| Formula | Symmetry | Case | Theory | Remark | Result |
|---|---|---|---|---|---|
| hexagonal Al3 Pd2 Sc3 Si1 | P-62m | - | DFT-HSE06 | - | volume 18 A^3/atom |
| cubic Bi1 Cs1 Na2 | Fm-3m | - | SOGGA | - | volume 33 A^3/atom |
| A15 Cr3Pt | Pm-3n | at 3 GPa | DFT-HSE06 | - | calculated bandgap 0.0 eV |
| triclinic F2 O2 Pt1 | P-1 | - | r2SCAN+rVV10 | - | m_e* 2.01 m₀ |
| trigonal Ni1 Sb2 Zn1 | P-3m1 | with the lattice vectors of AuNiSb2 | DFT-PBEsol | - | bulk resistivity at room temperature 19 μΩ cm |
| trigonal As1 Ga1 In2 N2 | P3m1 | - | DFT-PBEsol | - | lowest zone-centre optic mode frequency (negative when imaginary) 40.03 cm^-1 |
| BaCd3Te4 | P4/mmm | - | vdW-DF-cx | - | density of states within about 0.2 eV of the Fermi energy 0.478 states/eV per atom |
| orthorhombic B1 Ga3 P4 | Amm2 | - | DFT-PBEsol | without LO-TO splitting | ω_max(Γ) 614 cm^-1 |
| orthorhombic Al2 As1 In2 P1 Sb2 | Fmm2 | - | DFT-HSE06 | - | calculated bandgap 0.9 eV |
| GaAl2B2N5 | R3m | -1.5% biaxial strain in the (0001) plane | DFT-r2SCAN | - | volume 9 A^3/atom |
| monoclinic As2 Ga2 In1 P1 | Cm | - | DFT-PBEsol | - | volume 23 A^3/atom |
| hexagonal Ba1 Cu3 Rh2 | P6/mmm | - | SevenNet-0 (machine-learned potential) | - | C44 58.62 GPa; VRH Poisson's ratio 0.313; speed of sound (longitudinal, polycrystalline) 4.248 km s⁻¹; transverse sound velocity v_t of the polycrystalline aggregate 2.217 km s⁻¹; elastic Debye temperature θ_D 284.2 K |